Calculated properties

We ran the learned potential PET-MAD (on structures that it relaxed and DFT didn't) on tetragonal SrTiO3 (I4/mcm) (ion: Cu, by: interstitial) and found that its Cu interstitial migration barrier (MLIP) is 1.30 eV and its ML-potential 3D percolation barrier for interstitial Cu migration is 1.30 eV.
When La2Pt2O7 (Fd-3m) (ion: Cu, by: interstitial) is calculated with the learned potential PET-MAD (on structures that it relaxed and DFT didn't), the Cu interstitial migration barrier (MLIP) is 1.75 eV and the ML-potential 3D percolation barrier for interstitial Cu migration is 1.75 eV.
When calcite-type AlBO3 (R-3c) (ion: Cu, by: interstitial) is calculated with the learned potential PET-MAD (on structures that it relaxed and DFT didn't), the Cu interstitial migration barrier (MLIP) is 0.50 eV and the ML-potential 3D percolation barrier for interstitial Cu migration is 1.13 eV.
When SrBe3O4 (P-62c) (ion: Cu, by: interstitial) is calculated with the learned potential PET-MAD (on structures that it relaxed and DFT didn't), the Cu interstitial migration barrier (MLIP) is 1.56 eV.